At the r2SCAN level, Ag at the Zn position (site 4 of 6) in trigonal MgZn3S2Se2 (P3m1) (sublattice concentration 1/18) shows a unit-cell edge length a of 3.951 Å, a c of 26.08 Å, an average distance from the impurity site to the 4 nearest atoms of 2.551 Å and a volumetric strain based on volume per atom of 0.555 %. At the EAM (force field) level, rhombohedral CoPt2Cu (R-3m) (remark: without LO-TO splitting) shows a highest phonon wavenumber at q = 0 (without LO–TO splitting) of 250 cm^-1.